Computed values

| formula | symmetry | system | method | result |
|---|---|---|---|---|
| Mg2Pt3O8 | R-3m | temperature: 300 | Boltzmann equation in PET-MAD, on a structure that the potential relaxed and DFT didn't | share of the lattice thermal conductivity that is tunnelling between modes at 300 K by the Boltzmann equation in a learned potential 1.94 %; share of the heat-carrying phonons' scattering that is by four-phonon collisions at 300 K by the Boltzmann equation in a learned potential 4.0 %; free path beyond which half of the heat is carried at 300 K by the Boltzmann equation in a learned potential 58.2 nm; lattice thermal conductivity along a at 300 K by the Boltzmann equation in a learned potential 22.22 W/(m K); lattice thermal conductivity along b at 300 K by the Boltzmann equation in a learned potential 22.22 W/(m K); lattice thermal conductivity along c at 300 K by the Boltzmann equation in a learned potential 9.86 W/(m K) |
| Rh2SrO4 | #62 | - | r²SCAN | volume 11.5 Å³/atom |
| KNaAl2Bi2Sb6 | Pmn21 | temperature: 300 | r²SCAN+rVV10 | lattice thermal conductivity in its best direction at 300 K by the Boltzmann equation in r2SCAN 1.72 W/(m K); mean lattice thermal conductivity with one isotope of each element at 300 K by the Boltzmann equation in r2SCAN 0.90 W/(m K); share of the heat-carrying phonons' scattering that is by four-phonon collisions at 300 K by the Boltzmann equation in r2SCAN 16.6 %; free path beyond which half of the heat is carried at 300 K by the Boltzmann equation in r2SCAN 11.7 nm; lattice thermal conductivity along a at 300 K by the Boltzmann equation in r2SCAN 1.72 W/(m K); lattice thermal conductivity along b at 300 K by the Boltzmann equation in r2SCAN 0.46 W/(m K) |
| AuBa2P | #225 | - | r²SCAN+rVV10 | volume 29.9 Å³/atom |
| FeKS2(11-2) | #15 | - | r²SCAN | surface energy 0.40 J/m2 |
| Ga4MgLi2(0001) | #194 | - | r²SCAN | surface energy 0.71 J/m2 |
| Heusler SnPd2Sc | - | - | r²SCAN+rVV10 | formation energy -0.91 eV/atom |
| NiV4B4 | #71 | - | PBEsol | bulk modulus 276 GPa |
| Sn4GaInK2 | #19 | - | r²SCAN+rVV10 | shear modulus 29 GPa; Young's modulus 69 GPa |
| CoNi2KO6 | #1 | - | r²SCAN+U | density 4.24 g/cm³; energy above competing phases 111 meV/atom |
| TiMg2Ba2P4 | #132 | - | r²SCAN+rVV10 | shear modulus 20 GPa; Young's modulus 53 GPa |
| AlScTeO6(11-22) | #149 | - | r²SCAN | surface energy 1.52 J/m2 |
| Ca4TlPb3 | Im-3m | wavelength: 800, thickness: 10 | PBEsol | yellowness b* 10; chroma C* 14; share of sunlight that a flat surface absorbs 28 %; transmittance of daylight through a film 10 nm thick 49 %; width of the hyperbolic range of photon energy 0.00 eV; contrast of the reflectance between polarisations at 800 nm 0 points |
| ZrYSi2O3N3 | #9 | - | r²SCAN | density 4.63 g/cm³; energy above competing phases 46 meV/atom; cohesive energy 6.69 eV/atom |
| K4O2F2 | #65 | - | BSE on r²SCAN | linear dichroism of the O K edge 16.10 Mb; depth of the O K edge's first peak under the conduction band by the Bethe-Salpeter equation 2.5 eV |
| SnPdRb2Te4 | #140 | - | r²SCAN+rVV10 | density 5.37 g/cm³; energy above competing phases 31 meV/atom; cohesive energy 3.16 eV/atom |